Simulation summary

Sn6Si5C in P3m1 was studied in DFT-LDA, where its cell volume per atom equals 24.7 Å³/atom.